Computed values

formula & symmetry & case & method & remark & result \\
\hline
CaCd$_{2}$Cs$_{2}$O$_{4}$ & C2/m, #12 & As substituting for O (AsO) (6-fold site), 1/12 substitution & AM05 & doubtful: it includes the strain energy of another functional's geometry & substitution energy 4.30 eV \\
Ba$_{2}$LaRh(101) slab & P4/nmm, #129 & 12.0 Å thin film & DFT-PBEsol & - & surface energy 0.62 J/m² \\
Ag$_{2}$Ga$_{2}$Zn$_{3}$(001) slab & C2/m, #12 & 6.5 Å thin film & DFT-HSE06 & doubtful: it includes the strain energy of another functional's geometry & surface energy 0.64 J/m² \\
O$_{6}$PtRa$_{2}$Sr & Fm$\bar{3}$m, #225 & - & DFT-PBEsol & - & Poisson's ratio (Hill average) 0.322; longitudinal speed of sound in a polycrystal 4.424 km/s; transverse speed of sound in a polycrystal 2.267 km/s; elastic Debye temperature 301.1 K \\
FeSn$_{2}$Zr$_{6}$ & P$\bar{6}$2m, #189 & neutral native Sn interstitial (Sn$_\text{i}$), 27-atom simulation cell, with respect to the elemental phases & DFT-HSE06 & doubtful: it includes the strain energy of another functional's geometry & defect formation energy 1.68 eV \\
HfTiS4 & C2/m & sheet, 1 layer & HSE06+D3 & - & theoretical smallest direct gap 1.286 eV \\
BaNiPdZn(11$\bar{2}$0) slab & R3m, #160 & 6.5 Å thin film & r2SCAN+rVV10 & - & density of states within about 0.2 eV of the Fermi level 0.607 states/eV per atom \\
Cs$_{2}$I$_{3}$K(11$\bar{2}$0) slab & P$\bar{3}$m1, #164 & 7.9 Å thin film & HSE12s & doubtful: it includes the strain energy of another functional's geometry & surface energy 0.15 J/m² \\
CaLaCuTe3 & Cmcm & neutral Cu interstitial, 36-atom cell, from the pure elements & DFT-r2SCAN & - & defect formation energy 1.32 eV \\
Al$_{2}$Se$_{4}$Te(100) slab & I4/m, #87 & 11.2 Å thin film & r2SCAN+D4 & doubtful: it includes the strain energy of another functional's geometry & surface energy 0.33 J/m² \\
AsCdGeP & Cc, #9 & Ag substituting for Cd (AgCd), 25% Ag doping & DFT-r2SCAN & - & lattice constant a 8.315 Å; lattice constant b 8.290 Å; lattice constant c 6.805 Å; mean distance from the doped site to its 4 nearest neighbours 2.524 Å; change in volume per atom -1.407 % \\
tetragonal zircon BiO$_{4}$V(100) slab & I4$_{1}$/amd, #141 & 7.3 Å thin film & SG4 & doubtful: it includes the strain energy of another functional's geometry & surface energy 0.29 J/m² \\
Fe$_{2}$MnNi$_{2}$ & R$\bar{3}$m, #166 & - & MEAM (force field) & - & bulk modulus 164 GPa \\
CoHfNiSi$_{3}$ & R3m, #160 & neutral native Co interstitial (Co$_\text{i}$), 24-atom simulation cell, with respect to the elemental phases & MS0 & doubtful: it includes the strain energy of another functional's geometry & defect formation energy -1.10 eV \\
CrCu$_{4}$FeSe$_{8}$Si$_{2}$ & Amm2, #38 & - & DFT-r2SCAN & - & energy of formation -0.39 eV per atom \\
AgCu3 & P4/nmm & (101) surface, 8.0 Å film & DFT-r2SCAN & - & density of states within about 0.2 eV of the Fermi level 0.321 states/eV per atom \\
Cu$_{3}$Mo$_{2}$O$_{12}$W$_{2}$Y & C2/m, #12 & - & MACE-MPA-0 (machine-learned potential) & - & transverse speed of sound in a polycrystal 2.748 km/s; elastic Debye temperature 407.1 K \\
In$_{2}$Pd & I4/mcm, #140 & neutral N in an interstitial position (N$_\text{i}$), In-rich limit, 24-atom supercell & r2SCAN+SOC & doubtful: it includes the strain energy of another functional's geometry & defect formation energy 1.24 eV \\
CMgN$_{2}$(11$\bar{2}$0) slab & P6$_{3}$/mmc, #194 & 8.1 Å thin film & DFT-r2SCAN & - & surface energy 0.85 J/m² \\
MgMnPt$_{2}$ & P4/mmm, #123 & Mo substituting for Mn (MoMn), 1/8 substitution & DFT-PBEsol & not the ground state & substitution energy 1.51 eV \\
TaNi6Zn & P4/mmm & - & DFT-PBEsol & - & density of states within about 0.4 eV of the Fermi level 0.841 states/eV per atom \\
Al$_{3}$IrLa & I4mm, #107 & - & r2SCAN-L & doubtful: it includes the strain energy of another functional's geometry & energy of formation -0.76 eV per atom \\
Ag$_{6}$Al(11$\bar{2}$0) slab & R$\bar{3}$, #148 & 11.3 Å thin film & r2SCAN+SOC & - & theoretical band gap 0.00 eV \\
Al$_{8}$Fe$_{3}$La$_{4}$Ni$_{4}$Ru & I$\bar{4}$2m, #121 & - & PBEsol+DMFT & - & largest lasting moment of a d shell in the paramagnet 1.087 μB; largest instantaneous moment of a d shell 1.987 μB; mass enhancement of the quasiparticles 1.657 \\